Calculated properties

- decomposition of adsorbed Ru(CO)2 to adsorbed Ru(CO) and adsorbed CO on the Ru(0001) surface: harmonic transition-state theory on rev-vdW-DF2 (remark: this method missed its lab check on barriers) log10 of the forward rate constant in s⁻¹ at 200 °C 9.1, log10 of the forward rate constant in s⁻¹ at 300 °C 9.9, log10 of the forward rate constant in s⁻¹ at 400 °C 10.5, log10 of the reverse rate constant in s⁻¹ at 300 °C, per site at unit coverages 10.4